crystal; case; method; remark; result
amorphous Al2O3 with 7.2 OH per nm²; reaction OH* + BuNH2 → C4H10N* + H2O (BuNH2 = butylamine), 1.11 nm² cell, gas at 10 Pa; transition-state theory on ωB97M-V//r2SCAN+rVV10; "r2SCAN+rVV10 missed its lab check on sticking probabilities; one patch of a glass that a learned potential made; the slab has a lower form"; "Arrhenius activation energy for reaction from the adsorbed state (250 °C) 1.66 eV; log10(k/s⁻¹) from the adsorbed state at 250 °C -3.1; log10 k_r (reverse reaction, k_r in s⁻¹) at 250 °C 9.7; lg of the reactive collision probability at the surface at 250 °C -6.1"
methylated amorphous SiO₂ with 2.8 × 10¹⁴ Si-CH₃/cm² and 1.4 × 10¹⁴ OH/cm² (SiOCH model); reaction O-H* + SiMe3(NMe2) → O-SiMe3* + HNMe2 (SiMe3(NMe2) = (dimethylamino)trimethylsilane), 1.45 nm² slab cell, gas phase at 10 Pa; transition-state theory on HSE06-D3(BJ)//r2SCAN+rVV10; "r2SCAN+rVV10 missed its lab check on sticking probabilities; one patch of a glass that a learned potential made; the slab may have a lower form"; "Arrhenius activation energy for reaction from the adsorbed state (250 °C) 0.64 eV; log10(k/s⁻¹) from the adsorbed state at 250 °C 5.7; log10 k_r (reverse reaction, k_r in s⁻¹) at 250 °C -1.3; lg of the reactive collision probability at the surface at 250 °C -4.9"
bare (110) face of tungsten; "reaction Hf(MeCp)2Me(OMe) → C14H19HfO* + H* (by C-H scission; Hf(MeCp)2Me(OMe) = methoxo(methyl)bis(methylcyclopentadienyl)hafnium) at a full inhibitor layer of ethanol (bound by EtOH → C2H5O* + ½ H2; 6.7 per nm²), 1.48 nm² slab cell, gas phase at 10 Pa"; transition-state theory on r2SCAN+rVV10; "not checked against measurements; an unconfirmed saddle; its electronic state is in doubt; the inhibitors move aside, over an unknown barrier; with estimated vibrations"; "Arrhenius activation energy for reaction from the adsorbed state (250 °C) 2.47 eV; log10 of the prefactor of the reaction from the adsorbed state in s⁻¹ at 250 °C 10.7; log10(k/s⁻¹) from the adsorbed state at 250 °C -13.1; lg of the reactive collision probability at the surface at 250 °C -26.1"
pristine TiN(100); "reaction WF6 → WF5* + F* at a full inhibitor layer of bis(dimethylamino)dimethylsilane (bound by SiMe2(NMe2)2 → SiC4H12N* + C2H6N*; 1.1 per nm²), 1.78 nm² slab cell, gas phase at 10 Pa"; transition-state theory on optB88-vdW//r2SCAN+rVV10; "not checked against measurements; with estimated vibrations"; "Arrhenius activation energy for reaction from the adsorbed state (400 °C) 0.71 eV; log10(k/s⁻¹) from the adsorbed state at 400 °C 8.0; log10 k_r (reverse reaction, k_r in s⁻¹) at 400 °C -0.4; lg of the reactive collision probability at the surface at 400 °C 0.0"
bare (0001) face of ruthenium; "reaction Ru(tmm)(CO)3 → C7H5O3Ru* + H* (by C-H scission; Ru(tmm)(CO)3 = tricarbonyl(trimethylenemethane)ruthenium), 1.01 nm² slab cell, gas phase at 10 Pa"; transition-state theory on r2SCAN+rVV10; "this method missed its lab check on sticking probabilities; the adsorbed molecule has a nearly broken bond; with estimated vibrations"; "Arrhenius activation energy for reaction from the adsorbed state (250 °C) 0.63 eV; log10 of the prefactor of the reaction from the adsorbed state in s⁻¹ at 250 °C 13.8; log10(k/s⁻¹) from the adsorbed state at 250 °C 7.7"
Si(100)-(2×1):OH,H (one pair per dimer, OH confined to one side of the dimer row); "reaction O-[C3H9Si]* + MoO2Cl2 → O-MoOCl2(O[C3H9Si])* at a full inhibitor layer of (dimethylamino)trimethylsilane (bound by SiMe3(NMe2) + H* → SiC3H9* + C2H7N; 3.4 per nm²), 1.18 nm² slab cell, gas phase at 10 Pa"; transition-state theory on optB88-vdW//r2SCAN+rVV10; "not checked against measurements; with estimated vibrations"; "Arrhenius activation energy for reaction from the adsorbed state (400 °C) 2.28 eV; log10(k/s⁻¹) from the adsorbed state at 400 °C -5.2; log10 k_r (reverse reaction, k_r in s⁻¹) at 400 °C 2.0; log10 of the forward rate per site in s⁻¹ at 400 °C, ignoring the reverse reaction -15.3"
a-HfO₂ with a surface OH coverage of 6.7 per nm²; "reaction O-H* + HfCp(NMe2)3 → O-Hf(C5H5)(NMe2)2* + HNMe2 (HfCp(NMe2)3 = (cyclopentadienyl)tris(dimethylamido)hafnium) at a full inhibitor layer of bis(dimethylamino)dimethylsilane (bound by SiMe2(NMe2)2 + H* → SiC4H12N* + C2H7N; 1.7 per nm²), 1.19 nm² slab cell, gas phase at 10 Pa"; transition-state theory on optB88-vdW//r2SCAN+rVV10; "not checked against measurements; one patch of a glass that a learned potential made; with estimated vibrations"; "Arrhenius activation energy for reaction from the adsorbed state (250 °C) 1.97 eV; log10(k/s⁻¹) from the adsorbed state at 250 °C -10.9; lg of the reactive collision probability at the surface at 250 °C -21.4"
amorphous Ta2O5 with 4.7 OH per nm²; "reaction O-H* + MoO2Cl2 → O-MoO2Cl* + HCl at a full inhibitor layer of aniline (bound by aniline + OH* → C6H6N* + H2O; 3.9 per nm²), less one molecule per cell,, 1.27 nm² cell, gas at 10 Pa"; transition-state theory on r2SCAN+rVV10; "not checked against measurements; one patch of a glass that a learned potential made; the slab has a lower form; with estimated vibrations"; "Arrhenius activation energy for reaction from the adsorbed state (400 °C) 0.66 eV; log10 of the prefactor of the reaction from the adsorbed state in s⁻¹ at 400 °C 13.2; log10(k/s⁻¹) from the adsorbed state at 400 °C 8.3; log10 k_r (reverse reaction, k_r in s⁻¹) at 400 °C 9.7; lg of the reactive collision probability at the surface at 400 °C -4.7"
bare (111) face of copper; "reaction HfCp(NMe2)3 → C11H22HfN3* + H* (by C-H scission; HfCp(NMe2)3 = (cyclopentadienyl)tris(dimethylamido)hafnium) at a full inhibitor layer of iodoethane (bound by EtI → C2H5* + I*; 2.7 per nm²), less one molecule per cell,, 1.48 nm² slab cell, gas phase at 10 Pa"; transition-state theory on rev-vdW-DF2//r2SCAN+rVV10; "not checked against measurements; with estimated vibrations"; "Arrhenius activation energy for reaction from the adsorbed state (250 °C) 0.55 eV; log10(k/s⁻¹) from the adsorbed state at 250 °C 7.4; lg of the reactive collision probability at the surface at 250 °C -3.6"
disordered RuO₂ layer on Ru(0001), with 3.8 OH per nm² (a model of ruthenium's native oxide); "reaction Ru(tmm)(CO)3 → Ru(tmm)(CO)2* + CO (Ru(tmm)(CO)3 = tricarbonyl(trimethylenemethane)ruthenium) at a full inhibitor layer of (dimethylamino)trimethylsilane (bound by SiMe3(NMe2) + H* → SiC3H9* + C2H7N; 2.5 per nm²), less one molecule per cell,, 1.57 nm² slab cell, gas phase at 10 Pa"; transition-state theory on r2SCAN+rVV10; "not checked against measurements; from a constrained structure, not a true saddle; one patch of a glass that a learned potential made; the true top may be higher; with estimated vibrations"; "Arrhenius activation energy for reaction from the adsorbed state (250 °C) 1.10 eV; log10 of the prefactor of the reaction from the adsorbed state in s⁻¹ at 250 °C 13.1; log10(k/s⁻¹) from the adsorbed state at 250 °C 2.5; lg of the reactive collision probability at the surface at 250 °C -9.0"
bare (0001) face of cobalt; "reaction Ru(tmm)(CO)3 → C7H5O3Ru* + H* (by C-H scission; Ru(tmm)(CO)3 = tricarbonyl(trimethylenemethane)ruthenium) at a full inhibitor layer of ethanol (bound by EtOH → C2H5O* + ½ H2; 5.4 per nm²), less one molecule per cell,, 1.47 nm² slab cell, gas phase at 10 Pa"; transition-state theory on rev-vdW-DF2//r2SCAN+rVV10; "not checked against measurements; from a constrained structure, not a true saddle; the inhibitors move aside, over an unknown barrier; the reference layer relaxed to a lower form; the top may be a constrained point on the way into the layer; with estimated vibrations"; "Arrhenius activation energy for reaction from the adsorbed state (250 °C) 0.91 eV; log10(k/s⁻¹) from the adsorbed state at 250 °C 2.9; log10 k_r (reverse reaction, k_r in s⁻¹) at 250 °C 8.6; lg of the reactive collision probability at the surface at 250 °C -11.8"
NH₂/NH-terminated amorphous Si₃N₄ (4.3 NH₂/nm², 4.3 NH/nm²); "reaction N-H* + Hf(NMe2)4 → N-Hf(NMe2)3* + HNMe2 (Hf(NMe2)4 = tetrakis(dimethylamido)hafnium) at a full inhibitor layer of methanesulfonic acid (bound by MeSO3H + NH2* → CH3SO3* + NH3; 3.4 per nm²), 1.16 nm² slab cell, gas phase at 10 Pa"; transition-state theory on HSE06-D3(BJ)//r2SCAN+rVV10; "not checked against measurements; its edge-sharing tetrahedra may be unusually reactive; one patch of a glass that a learned potential made; the slab has a lower form; with estimated vibrations"; "Arrhenius activation energy for reaction from the adsorbed state (250 °C) 2.27 eV; log10(k/s⁻¹) from the adsorbed state at 250 °C -8.8; lg of the reactive collision probability at the surface at 250 °C -25.7"
amorphous TiO2 with 4.1 OH per nm²; "reaction O-H* + TiCl4 → O-TiCl3* + HCl at a full inhibitor layer of acetic acid (bound by AcOH + OH* → C2H3O2* + H2O; 4.1 per nm²), less one molecule per cell,, 1.46 nm² cell, gas at 10 Pa"; transition-state theory on HSE06-D3(BJ)//r2SCAN+rVV10; "not checked against measurements; one patch of a glass that a learned potential made; with estimated vibrations"; "Arrhenius activation energy for reaction from the adsorbed state (250 °C) 0.35 eV; log10(k/s⁻¹) from the adsorbed state at 250 °C 9.7; log10 k_r (reverse reaction, k_r in s⁻¹) at 250 °C 8.6; E_a,des of the gaseous product at 250 °C (Arrhenius) 0.28 eV; log10[k_des(product) (s⁻¹)] at 250 °C 12.5; lg of the reactive collision probability at the surface at 250 °C 0.0"
amorphous WO₃ with 4.1 OH/nm² (model of the native oxide on W); "reaction O-H* + Ru(EtCp)2 → O-Ru(EtCp)* + EtCpH (Ru(EtCp)2 = bis(ethylcyclopentadienyl)ruthenium) at a full inhibitor layer of butylphosphonic acid (bound by BuPO3H2 + OH* → PC4H10O3* + H2O; 1.4 per nm²), less one molecule per cell,, 1.46 nm² slab cell, gas phase at 10 Pa"; transition-state theory on r2SCAN+rVV10; "not checked against measurements; from a constrained structure, not a true saddle; one patch of a glass that a learned potential made; with estimated vibrations"; "Arrhenius activation energy for reaction from the adsorbed state (250 °C) 1.13 eV; log10 of the prefactor of the reaction from the adsorbed state in s⁻¹ at 250 °C 13.2; log10(k/s⁻¹) from the adsorbed state at 250 °C 2.2; log10 k_r (reverse reaction, k_r in s⁻¹) at 250 °C 12.7; lg of the reactive collision probability at the surface at 250 °C -4.8"
bare (110) face of molybdenum; "reaction Mo(NMe2)4 → C8H23MoN4* + H* (by C-H scission; Mo(NMe2)4 = tetrakis(dimethylamido)molybdenum) at a full inhibitor layer of acetylacetone (enol) (bound by Hacac → C5H7O2* + ½ H2; 3.3 per nm²), less one molecule per cell,, 1.54 nm² slab cell, gas phase at 10 Pa"; transition-state theory on r2SCAN+rVV10; "not checked against measurements; an unconfirmed saddle; with estimated vibrations"; "Arrhenius activation energy for reaction from the adsorbed state (250 °C) 0.84 eV; log10 of the prefactor of the reaction from the adsorbed state in s⁻¹ at 250 °C 9.4; log10(k/s⁻¹) from the adsorbed state at 250 °C 1.3; log10 k_r (reverse reaction, k_r in s⁻¹) at 250 °C 1.0; lg of the reactive collision probability at the surface at 250 °C -9.6"
hydroxylated monoclinic ZrO2(-111), with 4.5 bridging OH per nm², carrying the product of Mo(CO)6 → Mo(CO)5* + CO; reaction Mo(CO)5* + H2 → Mo(CO)5(H2) (which leaves the surface), 1.33 nm² slab cell, gas phase at 10 Pa; transition-state theory on r2SCAN+rVV10; not checked against measurements; "Arrhenius activation energy for reaction from the adsorbed state (250 °C) 0.97 eV; log10 of the prefactor of the reaction from the adsorbed state in s⁻¹ at 250 °C 12.5; log10(k/s⁻¹) from the adsorbed state at 250 °C 3.1; log10 k_r (reverse reaction, k_r in s⁻¹) at 250 °C 10.2; E_a,des of the gaseous product at 250 °C (Arrhenius) 0.62 eV; log₁₀ of the Arrhenius prefactor for desorption of the gaseous reaction product, in s⁻¹, at 250 °C 18.2"